Computed values

Compound & Symmetry & experiment & Theory & Remark & ΔE$_{f}$ [eV atom⁻¹] \\
\hline
CeCuAl & P-62m & - & rMS-RPBEl & doubtful & -0.32 \\
BaSrTiSnO$_{6}$ & F-43m & - & r2SCAN & - & -2.98 \\
Y5PdCu4 & P4/mmm & - & PET-OMat-S (machine-learned potential) & - & -0.38 \\
BaCaPtAl & R3m & - & r²SCAN+D3(BJ)-ATM+SOC & - & -0.65 \\
Sr$_{4}$Sn$_{2}$Sb$_{3}$P & Cm & - & r2SCAN & - & -0.88 \\
CuAgAl$_{2}$S$_{2}$Te$_{2}$ & P1 & - & rSCAN & doubtful: it includes the strain energy of another functional's geometry & -0.65 \\
ZrAu2Ga & Fm-3m & - & r2SCAN & - & -0.47 \\
Nb2NiSi2 & Immm & - & TM & doubtful: it includes the strain energy of another functional's geometry & -0.87 \\
AgCNS & C2/c & formation enthalpy = 21 kcal/mol & PBEsol & - & 0.26 \\
Ag$_{4}$TeSe$_{3}$S$_{2}$ & Cm & - & r2SCAN & - & -0.03 \\
LaYIrGa & Amm2 & - & r2SCAN & - & -0.75 \\
Y$_{3}$LuZn$_{4}$P$_{4}$O$_{4}$ & Pm & - & MACE-MPA-0+D3(BJ) (machine-learned potential) & - & -1.98 \\
Hf$_{2}$PtS$_{4}$Se$_{2}$ & P3m1 & - & r²SCAN+rVV10 & - & -1.35 \\
Ti$_{2}$Nb$_{2}$CN$_{3}$ & C2/m & - & r2SCAN & - & -1.40 \\
Mn$_{6}$Co$_{5}$Ge & Cmmm & - & r2SCAN & - & -0.22 \\
Y3Ge2 & P4/mbm & - & r²SCAN+D3(BJ) & - & -0.94 \\